Compound, Case, Functional, Remark, Initial-state chemical shift of the O 1s binding energy from its mean in the defect-free film [eV], Initial-state O 1s core-level binding energy shift relative to the same atom in the defect-free structure [eV]
amorphous InGaZnO4 (cooled at 270 K/ps), "O atom (bonded to 2 In and 1 Ga; to 2 In, 1 Ga and 1 Zn without the defect; 2.14 Å from the defect) at an O vacancy holding two H (charge +2; as one H on metal and a hydroxyl; the missing O was bonded to 3 Zn; nearest metals Zn at 1.8 Å, Zn at 2.2 Å, Zn at 2.5 Å, Zn at 3.2 Å and In at 3.7 Å)", r2SCAN, "not checked against measurements; a learned potential made the glass; without the cell's charged background, about 0.2 eV higher per unit of positive charge; with the core hole its sign may differ", 0.00, -0.35